Simulation summary

BaLaGaO4 (#36) by DFT-HSE06 -> magnetic moment 0.0 μB/atom
ordered AlSb0.125P0.875 (#216) by DFT-r2SCAN -> lattice contribution to the thermal conductivity at 300 K, maximized over direction (Boltzmann equation, r2SCAN functional) 43.84 W m⁻¹ K⁻¹
Sm4PdO7 (#2) by DFT-r2SCAN -> mass density 7.91 g/cm^3, E_hull (compound itself excluded from the hull) 6 meV atom⁻¹
FeSi3(10-1) slab (#11), no spin by DFT-r2SCAN -> WF 4.6 eV
Ca3Pd2Ga2 (#57) by DFT-PBEsol -> mass density 5.09 g/cm^3, E_hull (compound itself excluded from the hull) -23 meV atom⁻¹, total DOS at the Fermi energy 0.46 per eV per atom
Th5AsS4 (#71) by the Boltzmann equation for a metal (on r2SCAN's electron-phonon coupling, with PBEsol's spin-orbit correction) -> r2SCAN electron mean free path at 300 K, including any spin-orbit correction 7.5 nm, phonon-limited electrical resistivity at 300 K (r2SCAN, including any spin-orbit correction) 18.32 μΩ cm, r2SCAN resistivity of a square wire of width 8 nm at 300 K, including any spin-orbit correction 29.1 μΩ cm, τ_Drude (300 K, r2SCAN, SOC-corrected where applicable) 10.8 fs, resistivity anisotropy ρ_max/ρ_min 1.11, electrical resistivity due to phonon scattering at 300 K along the least resistive direction 17.60 μΩ cm
Ni4Zn3Ge(114) slab (#139), no spin by DFT-r2SCAN -> WF 4.8 eV
quaternary Heusler MnCoNiSn (#216) by r2SCAN, Reuss's bound at 300 K -> r2SCAN-calculated K_Reuss at 300 K 145.9 GPa